First-principles data

formula, space group, theory, remark, "energy of mixing ΔE_mix (reference states: Cu₄Zn₃ and Cu₄Li₃, both in space group Immm) [meV atom⁻¹]"
Cu8 Li5 Zn1, C2/m, r2SCAN+D3(BJ), doubtful: it includes the strain energy of another functional's geometry, -21.45